We ran DFT-r2SCAN on 3C-SiC:Mn (F-43m, [Mn] = 1.5×10²¹ cm⁻³, 3.12% of C sites) (periodic array of neutral dopants, at the undoped r2SCAN lattice, site symmetry m, no spin-orbit coupling) (remark: not checked against measurements; another form is close in energy, and other methods may prefer it; the valence band edge is ill-defined) and found that its shift on doping of the fourth-lowest level into which the valence band edge splits (minority spin) is 0.412 eV and its spectral weight of the fourth-lowest level into which the valence band edge splits (minority spin) is 15 %.